Calculated properties

crystal; space group; system; theory; result
TaIr2; Cmmm; -4.5% uniaxial strain along [100], other dimensions held; PET-OMat-S (machine-learned potential); "strain energy Es 46.85 meV atom⁻¹; uniaxial stress (tension positive) -22.57 GPa"
PtAg3Cu4; Pmm2, No. 25; (010)-plane biaxial strain: -0.75%; EAM (force field); "strain energy Es 0.539 meV atom⁻¹; mean in-plane stress (negative in compression) -0.823 GPa"
keatite (SiO2); P43212; +1.5% uniaxial strain along [001], other dimensions held; PBEsol; "strain energy Es 0.152 meV atom⁻¹; uniaxial stress (tension positive) 0.657 GPa"
alpha-Sn; -; [001]–[110] shear strain: +4.5%; GFN1-xTB (tight binding); "strain energy Es 6.268 meV atom⁻¹; σ_shear 1.223 GPa"